When NH3_ads + Cl_ads → NH2_ads + HCl_ads over IrSi(011) with Si termination (cell axes b < a < c) is calculated with harmonic transition-state theory on RPBE//rev-vdW-DF2, the log10 of the site-normalized forward rate constant in s⁻¹ at unit coverages, 200 °C is 1.2, the log10 of the site-normalized forward rate constant in s⁻¹ at unit coverages, 300 °C is 3.5, the log10 of the site-normalized forward rate constant in s⁻¹ at unit coverages, 400 °C is 5.1 and the log10 of the backward rate constant in site⁻¹ s⁻¹ at 300 °C and unit coverages is 12.7.
We ran harmonic transition-state theory on optB88-vdW//rev-vdW-DF2 on CH3NH(ads) → CH3N(ads) + H(ads) on the Rh(111) surface (remark: the same calculation in rev-vdW-DF2 missed its lab check on barriers) and found that its log10 of the rate constant of the forward reaction in s⁻¹ at 200 °C is 5.4, its log10 of the rate constant of the forward reaction in s⁻¹ at 300 °C is 6.8, its log10 of the rate constant of the forward reaction in s⁻¹ at 400 °C is 7.8 and its log10 of the backward rate constant in site⁻¹ s⁻¹ at 300 °C and unit coverages is 1.8.
When the elementary step MoO2Br2* → MoOBr2* + O* on O-covered Mo(110) with 6.2 preadsorbed O atoms per nm² (slab cell with a surface area of 1.12 nm²) is calculated with harmonic transition-state theory on RPBE//rev-vdW-DF2 (remark: the layer rearranges into a higher form than its reference, and a lower one may exist; it may split as it lands; may be too fast, as any rise to the separated fragments isn't counted), the log10 of the rate constant of the forward reaction in s⁻¹ at 200 °C is 7.9, the log10 of the rate constant of the forward reaction in s⁻¹ at 300 °C is 8.8 and the log10 of the rate constant of the forward reaction in s⁻¹ at 400 °C is 9.3.
When the Ru(0001) surface reaction AlH2(N(CH3)3) → AlH2 + N(CH3)3 (all species adsorbed) is calculated with harmonic transition-state theory on RPBE//rev-vdW-DF2, the log10 of the rate constant of the forward reaction in s⁻¹ at 200 °C is 1.2, the log10 of the rate constant of the forward reaction in s⁻¹ at 300 °C is 3.4, the log10 of the rate constant of the forward reaction in s⁻¹ at 400 °C is 5.0 and the log10 of the backward rate constant in site⁻¹ s⁻¹ at 300 °C and unit coverages is 11.4.
We ran harmonic transition-state theory on optB88-vdW//rev-vdW-DF2 on the process Mo(NH2)F(a) → Mo(HF)(NH)(a) on a β-Mo2N(001) slab terminated by Mo/N (remark: the same calculation in rev-vdW-DF2 missed its lab check on barriers) and found that its log10 of the rate constant of the forward reaction in s⁻¹ at 200 °C is -11.2, its log10 of the rate constant of the forward reaction in s⁻¹ at 300 °C is -6.7, its log10 of the rate constant of the forward reaction in s⁻¹ at 400 °C is -3.4 and its lg(k_rev/s⁻¹) at 300 °C is 10.1.
When SiH2Cl(ads) → SiH2(ads) + Cl(ads) on the Cu(111) surface is calculated with harmonic transition-state theory on r2SCAN+rVV10//rev-vdW-DF2 (remark: the same calculation in rev-vdW-DF2 missed its lab check on barriers), the log10 of the rate constant of the forward reaction in s⁻¹ at 200 °C is 10.2, the log10 of the rate constant of the forward reaction in s⁻¹ at 300 °C is 10.6, the log10 of the rate constant of the forward reaction in s⁻¹ at 400 °C is 10.9 and the log10 of the backward rate constant in site⁻¹ s⁻¹ at 300 °C and unit coverages is 9.2.
We ran harmonic transition-state theory on rev-vdW-DF2 on the surface reaction [Ir(CH3C(O)CC(CH3)O)(acac)]_ad → [Ir(acac)]_ad + [CH3C(O)CC(CH3)O]_ad on the (111) facet of Ir (acac: acetylacetonate) (remark: this method missed its lab check on barriers) and found that its log10 of the rate constant of the forward reaction in s⁻¹ at 200 °C is 4.0, its log10 of the rate constant of the forward reaction in s⁻¹ at 300 °C is 5.8, its log10 of the rate constant of the forward reaction in s⁻¹ at 400 °C is 7.1 and its log10 of the backward rate constant in site⁻¹ s⁻¹ at 300 °C and unit coverages is 6.4.
We ran harmonic transition-state theory on r2SCAN+rVV10//rev-vdW-DF2 on loss of one Cl atom from adsorbed Al(CH3)2ClF to the surface, forming Al(CH3)2F* and Cl*, on Al-terminated Al3Ti(110) (remark: the same calculation in rev-vdW-DF2 missed its lab check on barriers) and found that its log10 of the rate constant of the forward reaction in s⁻¹ at 200 °C is 6.8, its log10 of the rate constant of the forward reaction in s⁻¹ at 300 °C is 7.8, its log10 of the rate constant of the forward reaction in s⁻¹ at 400 °C is 8.5 and its log10 of the backward rate constant in site⁻¹ s⁻¹ at 300 °C and unit coverages is 8.4.
When the reaction SiCl* + H* → HCl* + Si* on Mo/Si-terminated tetragonal MoSi2(110) is calculated with harmonic transition-state theory on r2SCAN+rVV10//rev-vdW-DF2 (remark: the same calculation in rev-vdW-DF2 missed its lab check on barriers; only an estimate, as no saddle converged), the log10 of the site-normalized forward rate constant in s⁻¹ at unit coverages, 200 °C is -0.6, the log10 of the site-normalized forward rate constant in s⁻¹ at unit coverages, 300 °C is 1.7, the log10 of the site-normalized forward rate constant in s⁻¹ at unit coverages, 400 °C is 3.4 and the log10 of the backward rate constant in site⁻¹ s⁻¹ at 300 °C and unit coverages is 9.3.
When the reaction Co(CO)* → Co* + CO* on Co(0001) is calculated with harmonic transition-state theory on r2SCAN+rVV10//rev-vdW-DF2 (remark: the same calculation in rev-vdW-DF2 missed its lab check on barriers), the log10 of the rate constant of the forward reaction in s⁻¹ at 200 °C is 12.2, the log10 of the rate constant of the forward reaction in s⁻¹ at 300 °C is 12.3, the log10 of the rate constant of the forward reaction in s⁻¹ at 400 °C is 12.4 and the log10 of the backward rate constant in site⁻¹ s⁻¹ at 300 °C and unit coverages is 11.3.
When the reaction Si2H6* → 2 SiH3* on Si/Ti-terminated C54-TiSi2(131) (axes a < b < c) is calculated with harmonic transition-state theory on rev-vdW-DF2 (remark: this method missed its lab check on barriers), the log10 of the rate constant of the forward reaction in s⁻¹ at 200 °C is 5.8, the log10 of the rate constant of the forward reaction in s⁻¹ at 300 °C is 6.9, the log10 of the rate constant of the forward reaction in s⁻¹ at 400 °C is 7.7, the log10 of the backward rate constant in site⁻¹ s⁻¹ at 300 °C and unit coverages is -3.1 and the log10 of the probability of reaction per surface impingement from the gas at 300 °C is 0.0.
We ran harmonic transition-state theory on rev-vdW-DF2 on the surface reaction SiHCl3_ads → SiCl3_ads + H_ads on NiSi(111), Ni/Si termination (remark: this method missed its lab check on barriers) and found that its log10 of the rate constant of the forward reaction in s⁻¹ at 200 °C is 8.9, its log10 of the rate constant of the forward reaction in s⁻¹ at 300 °C is 9.4, its log10 of the rate constant of the forward reaction in s⁻¹ at 400 °C is 9.8, its log10 of the backward rate constant in site⁻¹ s⁻¹ at 300 °C and unit coverages is -1.6 and its log10 of the probability of reaction per surface impingement from the gas at 300 °C is -3.3.